{"formula": "Σ5(310) grain boundary in Mo with S in hole 1 and S for its roomy atom and its tight atom taken out, in a 2-fold cell", "xc": "PET-MAD (a learned potential)", "GB segregation energy E_seg per defect [eV]": -1.75, "volume expansion per unit boundary area [angstrom]": 1.36}
{"formula": "(10-14) grain boundary in Ru with O in hole 1 and its roomy atom taken out and O for its tight atom", "xc": "PET-MAD (a learned potential)", "GB segregation energy E_seg per defect [eV]": -1.34, "grain boundary excess energy [J/m²]": 0.527, "volume expansion per unit boundary area [angstrom]": 1.03}
{"formula": "Σ5(210) GB in Cu with S substituted at the compressed site", "xc": "r2SCAN (our DFT code, on a learned potential's structure, mesh ang: 32)", "GB segregation energy E_seg per defect [eV]": -1.22, "grain boundary excess energy [J/m²]": -0.367}
{"formula": "a Σ11(113) grain boundary in Cu with C in hole 1, in a 4-fold cell", "xc": "PET-MAD (a learned potential, grain ang: 18, relaxed ang: 13)", "GB segregation energy E_seg per defect [eV]": -0.713, "grain boundary excess energy [J/m²]": 0.0768, "volume expansion per unit boundary area [angstrom]": 0.206}
{"formula": "(20-23) ruthenium grain boundary with the atoms at its large-volume site and its small-volume site removed", "xc": "PET-MAD (a learned potential)", "GB segregation energy E_seg per defect [eV]": -2.02, "grain boundary excess energy [J/m²]": 1.79, "volume expansion per unit boundary area [angstrom]": 0.280}
{"formula": "a Σ11(113) grain boundary in Cu with O in hole 1 and O in hole 2, in a 2-fold cell", "xc": "PET-MAD (a learned potential, grain ang: 18, relaxed ang: 12)", "GB segregation energy E_seg per defect [eV]": -0.654, "grain boundary excess energy [J/m²]": -0.641, "volume expansion per unit boundary area [angstrom]": 0.881}
{"formula": "a Σ11(113) grain boundary in Cu with its tight atom taken out", "xc": "PET-MAD (a learned potential)", "GB segregation energy E_seg per defect [eV]": -1.18, "grain boundary excess energy [J/m²]": 0.347, "volume expansion per unit boundary area [angstrom]": 0.151}
{"formula": "Ru (11-22) GB with S_i (site 1) + V_Ru (loose site) + V_Ru (tight site)", "xc": "PET-MAD (a learned potential)", "GB segregation energy E_seg per defect [eV]": -1.01, "grain boundary excess energy [J/m²]": 1.54, "volume expansion per unit boundary area [angstrom]": 1.15}
{"formula": "W Σ7(123) GB with interstitial O at site 1", "xc": "PET-MAD (a learned potential)", "GB segregation energy E_seg per defect [eV]": -3.49, "volume expansion per unit boundary area [angstrom]": 0.417}
{"formula": "Σ13(320) copper grain boundary with S substituted at the spacious site and one C atom in interstitial void 1", "xc": "PET-MAD (a learned potential)", "GB segregation energy E_seg per defect [eV]": -0.456, "grain boundary excess energy [J/m²]": 0.197, "volume expansion per unit boundary area [angstrom]": 1.34}
{"formula": "(20-23) grain boundary in ruthenium doped interstitially with fluorine at position 2", "xc": "PET-MAD (a learned potential)", "GB segregation energy E_seg per defect [eV]": -1.70, "grain boundary excess energy [J/m²]": 0.618, "volume expansion per unit boundary area [angstrom]": 0.618}
{"formula": "C-doped Ru (10-12) grain boundary (dopant at interstitial position 2, cell enlarged 2-fold)", "xc": "LDA (Quantum ESPRESSO, on a learned potential's structure)", "GB segregation energy E_seg per defect [eV]": -0.876}
{"formula": "Σ3 twist (110) molybdenum grain boundary with a single Mo vacancy at the expanded site", "xc": "PET-MAD (a learned potential)", "GB segregation energy E_seg per defect [eV]": -0.265, "volume expansion per unit boundary area [angstrom]": 0.533}
{"formula": "Σ11(332) grain boundary in molybdenum with carbon occupying interstitial position 1", "xc": "DFT (r2SCAN)", "GB segregation energy E_seg per defect [eV]": -2.21, "grain boundary excess energy [J/m²]": 0.425, "volume expansion per unit boundary area [angstrom]": 0.407, "grain boundary specific resistivity [fΩ m²]": 0.9809}
{"formula": "Σ17(410) boundary in molybdenum whose interstice 1 is occupied by oxygen", "xc": "DFT (r2SCAN)", "GB segregation energy E_seg per defect [eV]": -3.23, "grain boundary excess energy [J/m²]": 0.902, "volume expansion per unit boundary area [angstrom]": 0.369, "grain boundary specific resistivity [fΩ m²]": 0.9628}
{"formula": "Σ5(310) W GB with C_i at site 1", "xc": "r2SCAN (our DFT code, on a learned potential's structure, coarse mesh)", "GB segregation energy E_seg per defect [eV]": -2.77, "grain boundary excess energy [J/m²]": -0.376}